{"formula": "gaseous IrCp(CO)(NMe3)", "case": "name: carbonyl(cyclopentadienyl)(trimethylamine)iridium", "xc": "ωB97M-V//ωB97X-D3(BJ)", "remark": "not checked against measurements", "vertical IE [eV]": 6.09, "adiabatic ionization energy [eV]": 5.87, "adiabatic electron affinity (optimised anion fragmented but still loosely held together) [eV]": 0.10, "VDE of the anionic complex of weakly interacting fragments [eV]": 1.84}
{"formula": "gaseous RuO2H2", "case": "name: dihydridodioxoruthenium", "xc": "ωB97M-V//ωB97X-D3(BJ)", "remark": "not checked against measurements; the double hybrid and the other functionals disagree", "vertical IE [eV]": 11.21}
{"formula": "gaseous Zn(OMe)", "case": "name: methoxozinc", "xc": "CCSD(T)//ωB97X-D3(BJ)", "remark": "not checked against measurements", "vertical IE [eV]": 8.41, "vertical electron affinity (VEA) [eV]": 1.54, "adiabatic electron affinity Eea [eV]": 1.70, "vertical detachment energy of the anion [eV]": 1.93}
{"formula": "gaseous WOCl4(OMe2)", "case": "name: tetrachloro(dimethyl ether)oxotungsten", "xc": "ωB97M-V//ωB97X-D3(BJ)", "remark": "not checked against measurements", "vertical IE [eV]": 10.77, "adiabatic ionization energy [eV]": 9.80, "vertical electron affinity (VEA) [eV]": 3.23, "adiabatic electron affinity Eea [eV]": 3.52, "vertical detachment energy of the anion [eV]": 3.74}
{"formula": "gaseous Bi(SiH3)3", "case": "name: tris(silyl)bismuth", "xc": "B2GP-PLYP-D3(BJ)//ωB97X-D3(BJ)", "remark": "not checked against measurements", "vertical IE [eV]": 8.68, "adiabatic ionization energy [eV]": 7.76, "adiabatic electron affinity Eea [eV]": 0.32, "vertical detachment energy of the anion [eV]": 1.38}
{"formula": "gaseous InBr3(C2H4)", "case": "name: tribromo(ethylene)indium", "xc": "ωB97M-V//ωB97X-D3(BJ)", "remark": "not checked against measurements", "vertical IE [eV]": 10.38, "adiabatic ionization energy [eV]": 9.56, "vertical electron affinity (VEA) [eV]": 0.63, "adiabatic electron affinity Eea [eV]": 1.97, "vertical detachment energy of the anion [eV]": 3.22}
{"formula": "gaseous InBr3(PMe3)", "case": "name: tribromo(trimethylphosphine)indium", "xc": "ωB97M-V//ωB97X-D3(BJ)", "remark": "not checked against measurements", "vertical IE [eV]": 9.53, "adiabatic IE to a weakly bound cationic complex of fragments [eV]": 8.76, "adiabatic electron affinity Eea [eV]": 1.48, "vertical detachment energy of the anion [eV]": 2.68}
{"formula": "gaseous W(C2H4)(CO)4", "case": "name: tetracarbonyl(ethylene)tungsten", "xc": "r²SCAN-D4//ωB97X-D3(BJ)", "remark": "not checked against measurements", "vertical IE [eV]": 8.02, "adiabatic ionization energy [eV]": 7.97, "vertical electron affinity (VEA) [eV]": 1.17, "adiabatic electron affinity Eea [eV]": 1.86, "vertical detachment energy of the anion [eV]": 2.34}
{"formula": "gaseous SiMe2(NMe2)", "case": "name: (dimethylamido)dimethylsilicon", "xc": "PBE0-D3(BJ)//ωB97X-D3(BJ)", "remark": "not checked against measurements", "vertical IE [eV]": 6.45, "adiabatic ionization energy [eV]": 5.48, "vertical electron affinity (VEA) [eV]": 0.07, "adiabatic electron affinity Eea [eV]": 0.70, "vertical detachment energy of the anion [eV]": 1.47}
{"formula": "gaseous HfMeF3", "case": "name: trifluoro(methyl)hafnium", "xc": "ωB97M-V//ωB97X-D3(BJ)", "remark": "not checked against measurements", "vertical IE [eV]": 11.02, "adiabatic ionization energy [eV]": 10.04, "adiabatic electron affinity Eea [eV]": 0.07, "vertical detachment energy of the anion [eV]": 1.48}
{"formula": "gaseous TiCl3(acac)", "case": "name: (acetylacetonato)trichlorotitanium", "xc": "PBE0-D3(BJ)//ωB97X-D3(BJ)", "remark": "not checked against measurements", "vertical IE [eV]": 9.41, "adiabatic ionization energy [eV]": 8.99, "vertical electron affinity (VEA) [eV]": 1.81, "adiabatic electron affinity Eea [eV]": 2.25, "vertical detachment energy of the anion [eV]": 2.74}
{"formula": "gaseous SnF4(NH3)", "case": "name: amminetetrafluorotin", "xc": "r²SCAN-D4//ωB97X-D3(BJ)", "remark": "not checked against measurements", "vertical IE [eV]": 12.31, "adiabatic IE to a weakly bound cationic complex of fragments [eV]": 10.58, "vertical electron affinity (VEA) [eV]": 0.62, "adiabatic electron affinity Eea [eV]": 1.52, "vertical detachment energy of the anion [eV]": 2.87}
{"formula": "gaseous SiH3(iPr)", "case": "name: isopropylsilane", "xc": "ωB97M-V//ωB97X-D3(BJ)", "remark": "not checked against measurements", "vertical IE [eV]": 10.32, "adiabatic ionization energy [eV]": 9.27}
{"formula": "gaseous Al(CF3)Cl2", "case": "name: dichloro(trifluoromethyl)aluminium", "xc": "r²SCAN-D4//ωB97X-D3(BJ)", "remark": "this method's mean absolute error is over its lab check's limit", "vertical IE [eV]": 11.11}
{"formula": "gaseous ZnH(tBu)", "case": "name: (tert-butyl)hydridozinc", "xc": "B2GP-PLYP-D3(BJ)//ωB97X-D3(BJ)", "remark": "not checked against measurements", "vertical IE [eV]": 8.65, "adiabatic ionization energy [eV]": 7.99}
{"formula": "gaseous AgCl(PH3)", "case": "name: chloro(phosphine)silver", "xc": "PBE0-D3(BJ)//ωB97X-D3(BJ)", "remark": "not checked against measurements", "vertical IE [eV]": 9.34, "adiabatic ionization energy [eV]": 9.28, "vertical electron affinity (VEA) [eV]": 0.27, "adiabatic electron affinity Eea [eV]": 0.46, "vertical detachment energy of the anion [eV]": 1.10}
{"formula": "gaseous YCp2", "case": "name: bis(cyclopentadienyl)yttrium", "xc": "r²SCAN-D4//ωB97X-D3(BJ)", "remark": "not checked against measurements", "vertical IE [eV]": 4.79, "adiabatic ionization energy [eV]": 4.79, "vertical electron affinity (VEA) [eV]": 0.38, "adiabatic electron affinity Eea [eV]": 0.47, "vertical detachment energy of the anion [eV]": 0.48}
{"formula": "gaseous HfClBr3", "case": "name: tribromochlorohafnium", "xc": "CCSD(T)//ωB97X-D3(BJ)", "remark": "not checked against measurements", "vertical IE [eV]": 10.95, "adiabatic ionization energy [eV]": 10.59, "vertical electron affinity (VEA) [eV]": 0.69, "adiabatic electron affinity Eea [eV]": 1.27, "vertical detachment energy of the anion [eV]": 2.16}
{"formula": "gaseous P(tBu)Cl2", "case": "name: (tert-butyl)dichlorophosphine", "xc": "CCSD(T)//ωB97X-D3(BJ)", "vertical IE [eV]": 9.33}
{"formula": "gaseous NbS2", "case": "name: niobium disulfide", "xc": "ωB97M-V//ωB97X-D3(BJ)", "remark": "not checked against measurements", "vertical IE [eV]": 7.96, "adiabatic ionization energy [eV]": 7.91, "vertical electron affinity (VEA) [eV]": 1.98, "adiabatic electron affinity Eea [eV]": 2.24, "vertical detachment energy of the anion [eV]": 2.48}
{"formula": "gaseous SiF2I", "case": "name: difluoroiodosilyl radical", "xc": "ωB97M-V//ωB97X-D3(BJ)", "remark": "not checked against measurements", "vertical IE [eV]": 9.16, "vertical electron affinity (VEA) [eV]": 2.03, "adiabatic electron affinity Eea [eV]": 3.01, "vertical detachment energy of the anion [eV]": 3.55}
{"formula": "gaseous GaH2(OEt)", "case": "name: ethoxodihydridogallium", "xc": "B2GP-PLYP-D3(BJ)//ωB97X-D3(BJ)", "remark": "not checked against measurements", "vertical IE [eV]": 10.13, "adiabatic ionization energy [eV]": 9.30, "adiabatic electron affinity Eea [eV]": 0.19, "vertical detachment energy of the anion [eV]": 1.08}
{"formula": "gaseous ZrCl4(thf)", "case": "name: tetrachloro(tetrahydrofuran)zirconium", "xc": "ωB97M-V//ωB97X-D3(BJ)", "remark": "not checked against measurements", "vertical IE [eV]": 10.84, "adiabatic ionization energy [eV]": 9.65, "vertical electron affinity (VEA) [eV]": 0.76, "adiabatic electron affinity Eea [eV]": 1.26, "vertical detachment energy of the anion [eV]": 1.62}
{"formula": "gaseous GeCl2(NEtMe)", "case": "name: dichloro(ethylmethylamido)germanium", "xc": "r²SCAN-D4//ωB97X-D3(BJ)", "remark": "not checked against measurements", "vertical IE [eV]": 8.01, "vertical electron affinity (VEA) [eV]": 1.94, "adiabatic electron affinity Eea [eV]": 2.83, "vertical detachment energy of the anion [eV]": 3.48}
{"formula": "gaseous BH3(py)", "case": "name: trihydrido(pyridine)boron", "xc": "r²SCAN-D4//ωB97X-D3(BJ)", "remark": "not checked against measurements", "vertical IE [eV]": 9.32, "adiabatic ionization energy [eV]": 8.23, "vertical electron affinity (VEA) [eV]": 0.26, "adiabatic electron affinity Eea [eV]": 0.61, "vertical detachment energy of the anion [eV]": 0.65}
{"formula": "gaseous P(NMe2)", "case": "name: (dimethylamido)phosphorus", "xc": "B2GP-PLYP-D3(BJ)//ωB97X-D3(BJ)", "remark": "not checked against measurements", "vertical IE [eV]": 6.85, "adiabatic ionization energy [eV]": 6.76, "vertical electron affinity (VEA) [eV]": 0.42, "adiabatic electron affinity Eea [eV]": 0.60, "vertical detachment energy of the anion [eV]": 0.68}
{"formula": "gaseous AlBr3(C2H4)", "case": "name: tribromo(ethylene)aluminium", "xc": "PBE0-D3(BJ)//ωB97X-D3(BJ)", "remark": "not checked against measurements", "vertical IE [eV]": 9.83, "adiabatic ionization energy [eV]": 9.46, "vertical electron affinity (VEA) [eV]": 0.30, "adiabatic electron affinity Eea [eV]": 2.07, "vertical detachment energy of the anion [eV]": 3.27}
{"formula": "gaseous AlMe2I", "case": "name: iododimethylaluminium", "xc": "B2GP-PLYP-D3(BJ)//ωB97X-D3(BJ)", "vertical IE [eV]": 9.37, "adiabatic ionization energy [eV]": 9.02}
{"formula": "gaseous PdI2", "case": "name: palladium diiodide", "xc": "B2GP-PLYP-D3(BJ)//ωB97X-D3(BJ)", "remark": "not checked against measurements", "vertical IE [eV]": 8.84, "first adiabatic ionization energy (cation relaxes to a rearranged structure) [eV]": 8.84, "adiabatic electron affinity Eea [eV]": 3.59}
{"formula": "gaseous PH(NHMe)2", "case": "name: bis(methylamino)phosphine", "xc": "r²SCAN-D4//ωB97X-D3(BJ)", "remark": "not checked against measurements", "vertical IE [eV]": 8.19, "adiabatic ionization energy [eV]": 7.38}
{"formula": "gaseous NiF", "case": "name: nickel monofluoride", "xc": "ωB97M-V//ωB97X-D3(BJ)", "remark": "not checked against measurements", "vertical IE [eV]": 9.35, "adiabatic ionization energy [eV]": 9.22}
{"formula": "gaseous PO2I", "case": "name: iododioxophosphorus", "xc": "ωB97M-V//ωB97X-D3(BJ)", "remark": "not checked against measurements", "vertical IE [eV]": 10.92, "adiabatic ionization energy [eV]": 10.65, "vertical electron affinity (VEA) [eV]": 1.01, "adiabatic electron affinity Eea [eV]": 2.37, "vertical detachment energy of the anion [eV]": 3.44}